Computed values

We ran r²SCAN+rVV10 on orthorhombic Y2TiO5 (space group Pnma) and found that its net spin moment is 0.00 μB/atom.
When ScNb3Mn4Be4 (space group P-4m2) is calculated with r²SCAN, the net spin moment is 0.00 μB/atom.
When Ba4CoS5 (space group Pmc21) is calculated with r²SCAN, the net spin moment is 0.00 μB/atom.
We ran HSE on MnCrBO4 (space group Pnma) and found that its net spin moment is 0.00 μB/atom.
When Sc2Ni3Si (space group P63/mmc) is calculated with r²SCAN, the net spin moment is 0.00 μB/atom.
When LiGaTe2 (space group Pna21) is calculated with r²SCANh, the net spin moment is 0.00 μB/atom.
We ran rev-vdW-DF2 on nitrogen(IV) oxide (NO2) (space group P21) and found that its net spin moment is 0.00 μB/atom.
We ran r²SCAN on SrRu2Te5 (space group Pmn21) (remark: the magnetic order is undecided) and found that its net spin moment is 0.09 μB/atom.